Calculated properties

Within PBEsol+D3, a (11-20) surface slab of BrKO3 (about 12 Å thick, with Se for the outermost O) is found to have an electron affinity of 3.37 eV.

a chalcopyrite CuInS2(110) slab (3.9 Å film) was studied in LDA, where its electron affinity equals 4.06 eV. As measured, CuInS2 (chalcopyrite, I-42d) has an electron affinity of 4.04 eV.